Calculated properties

Crystal & Symmetry & System & Functional & Remark & Result \\
\hline
fully passivated Ge(100)-2×1 with one SH on each dimer atom along one side of the row and one H on each along the other & - & band of the S-H stretch of weakly hydrogen-bonded SH bonded to Ge (one mode per cell) at the reacting site before the step S-H* + HfCl4 → S-HfCl3* + HCl, simulation cell of 1.3 nm² & r2SCAN+rVV10 & - & harmonic frequency 2572 cm^-1; vibrational wavenumber in the harmonic approximation with hydrogen exchanged for deuterium 1848 cm^-1 \\
a-SiO2 (1.4 free OH nm⁻²) & - & etch step (*O)2Si(OH)2 + H2O(g) → (*O)Si(OH)3 + *OH (H2O breaking the Si-O back bond; once the site has reacted with 1 H2O), four-coordinate Si site, Si-O = 1.61/1.62/1.63/1.63 Å in the initial state, 1.63 Å bond dissociates, 1.45 nm² periodic cell & RPBE//r2SCAN+rVV10 & r2SCAN+rVV10 missed its lab check on barriers; a higher saddle may lie on the way; one patch of a glass that a learned potential made; one site of one small amorphous model; the surface is metastable, as it has a lower form & ΔE‡ relative to the adsorbed reactants 1.37 eV; E(TS) − E(separated reactants) 1.21 eV; backward activation energy E_a,b 1.00 eV \\
orthorhombic antipolar ZrO2 (space group No. 61, Pbca) containing lanthanum on 3.12% and vanadium on 3.12% of its cation sites & - & σ = 0, single SQS configuration, Zr30LaVO64 & r2SCAN+rVV10 & - & mean net Bader charge of La 2.15 e; mean net Bader charge of Zr 2.69 e; mean net Bader charge of V 2.33 e; mean net Bader charge of O -1.33 e \\
gaseous MoH(CO)5 & - & name: pentacarbonylhydridomolybdenum & G0W0@ωB97X-D3(BJ)//ωB97X-D3(BJ) & not checked against measurements & E_B of occupied level 1 (numbered from the HOMO, degenerate levels grouped) 8.1 eV; E_B of occupied level 2 (numbered from the HOMO, degenerate levels grouped) 8.1 eV; E_B of occupied level 3 (numbered from the HOMO, degenerate levels grouped) 8.5 eV; E_B of occupied level 4 (numbered from the HOMO, degenerate levels grouped) 8.7 eV; E_B of occupied level 5 (numbered from the HOMO, degenerate levels grouped) 10.4 eV; E_B of occupied level 6 (numbered from the HOMO, degenerate levels grouped) 10.7 eV \\
aqueous conversion of [GaI2(H2O)4]⁺ (octahedral, singlet) to [GaI2(H2O)2]⁺ (tetrahedral, singlet) & - & water in the balanced reaction taken as liquid & PBE0-D3(BJ)/SMD//B3LYP-D4 with no outer waters & not checked against measurements & Gibbs energy change under standard-state conditions at 25 °C -0.2 kJ/mol \\
gas-phase oxidative addition Ru(CH3)Cp(CO) + GeH4 → RuH(GeH3)(CH3)Cp(CO) & - & - & r2SCAN-D4//ωB97X-D3(BJ) & the same calculation in ωB97M-V missed its lab check on transition metals' reaction enthalpies & enthalpy change of the reaction at 298 K -152.6 kJ/mol \\
amorphous In-Ga oxide (In:Ga = 1:2) & - & O atom (bonded to 3 Ga; 3.37 Å from the defect) at interstitial H (charge +1; as a hydroxyl; nearest metals Ga at 2.4 Å, Ga at 2.4 Å, Ga at 3.0 Å, Ga at 3.1 Å and In at 3.4 Å) & r2SCAN & not checked against measurements; a learned potential made the glass; without the cell's charged background, about 0.2 eV higher per unit of positive charge; with the core hole its sign may differ & O 1s XPS binding energy shift (initial-state approximation) referenced to the mean of all O sites in the defect-free film 0.46 eV; change in the atom's initial-state O 1s binding energy on introducing the defect 0.24 eV \\
Co substituted on the Si site at the CoSi2 (fluorite) Σ9 (221)[1-10] symmetric tilt boundary & - & with 0.79 solute atoms per square nanometre & PBEsol & not checked against measurements; a lower, rearranged form isn't counted & lowest segregation energy relative to the same kind of site in bulk CoSi2 (negative if bound) -1.15 eV \\
amorphous In-Ga-Zn-O (In:Ga:Zn = 3:1:2) & - & O atom (bonded to 3 In and 1 Ga; 3.52 Å from the defect) at interstitial H (charge -1; as H on metal; nearest metals Zn at 1.7 Å, In at 1.9 Å, In at 2.2 Å, In at 2.8 Å and In at 3.2 Å) & HSE06 on r2SCAN geometries & such values missed their lab check; a learned potential made the glass; usually not the lowest form at this charge & oxygen-17 quadrupolar coupling C_Q 4.62 MHz \\
amorphous In-Ga-O with In:Ga = 1:5 & - & O atom (bonded to 3 Ga; 3.60 Å from the defect) at an O vacancy holding two H (charge +2; as one H on metal and a hydroxyl; the missing O was bonded to 1 In and 2 Ga; nearest metals Ga at 1.8 Å, Ga at 1.9 Å, In at 2.3 Å, Ga at 3.1 Å and Ga at 3.3 Å) & r2SCAN & such values missed their lab check; a learned potential made the glass & oxygen-17 quadrupolar coupling C_Q 5.13 MHz; electric-field-gradient (EFG) asymmetry η 0.27 \\
wurtzite AlN & P6_3mc, No. 186 & pair made of Ga incorporated on the Al sublattice and B incorporated on the Al sublattice, charge +1, spin 1/2, about C1 symmetry, nucleus: Al with 4 N at 1.87 to 1.90 Å, 1.9 Å from the atom with the most spin & PBEsol on HSE06 geometries & the isotropic part lacks core polarization & a_iso(²⁷Al) -20.9 MHz; ²⁷Al dipolar hyperfine coupling b (A_∥ = a_iso + 2b) 1.14 MHz \\
TS of the ligand exchange PtCl2(CO)2(g) + Al(C2H5)3(g) → Pt(C2H5)Cl(CO)2(g) + Al(C2H5)2Cl(g) & - & along the singlet reaction coordinate & ωB97X-D3(BJ) & - & imaginary frequency magnitude 156 cm^-1; Hirshfeld partial charge summed over the first reactant's atoms 0.25 e \\